{"compound": "monoclinic Ga4S3Se2Te", "space_group": "Cm", "method": "revTPSS", "remark": "doubtful: it includes the strain energy of another functional's geometry", "Ga2S2Se–Ga2Te2Se mixing energy (I41md endmembers as reference) [meV per atom]": 3.549}
{"compound": "Ga4Te3SSe2", "space_group": "Cm", "method": "WC", "remark": "doubtful: the cell and its end members may not have kept one structure", "Ga2S2Se–Ga2Te2Se mixing energy (I41md endmembers as reference) [meV per atom]": 4.012}